Calculated properties

amorphous InGaZnO4 (cooled at 3 K/ps), O atom (bonded to 1 In and 3 Zn; 2.88 Å from the defect) at an O vacancy holding one H (charge +1; as H on metal; the missing O was bonded to 3 Ga; nearest metals Ga at 1.6 Å, Ga at 2.1 Å, Ga at 2.7 Å, Ga at 2.8 Å and In at 3.3 Å); r2SCAN meta-GGA (remark: such values missed their lab check; a learned potential made the glass; includes a lasting rearrangement of the glass); ¹⁷O quadrupole coupling constant (C_Q) 1.63 MHz; ηQ 0.36
diamond cubic Si [Fd-3m], zinc-carbon pair (Zn_{Si}–C_{Si}), charge 0, spin 1, about C3v symmetry, nucleus: Zn with 1 C at 2.08 Å and 3 Si at 2.55 to 2.56 Å, part of the defect, 2.55 Å from the atom with the most spin; HSE06 hybrid DFT; quadrupole coupling constant of ⁶⁷Zn -35.2 MHz; quadrupolar asymmetry parameter ηQ 0.00; atomic spin population (Voronoi partitioning) 0.235 electrons; PAW-sphere s spin population of the atom -0.007 electrons; integrated p spin density inside the atomic PAW sphere 0.095 electrons; d contribution to the site's PAW-sphere spin magnetisation 0.019 electrons
gaseous NMe2, name: dimethylaminyl radical; B2GP-PLYP-D3(BJ)//ωB97X-D3(BJ) (remark: a ground state's spin is unsure; the ion is taken intact, though it has a lower isomer); adiabatic ionization potential 8.81 eV
α-cristobalite SiO2(101) slab terminated by 4.9 single Si–OH groups per nm² of surface, etch step (*O)3TiF + H2O(g) → (*O)2TiF(OH)···*OH (H2O adding across the Ti-O back bond; Ti in place of the reacting Si atom), simulation cell of 1.63 nm²; r2SCAN+rVV10; shift in the cell's outward dipole moment in the adsorbed-product state, referenced to the surface before the step 0.03 e Å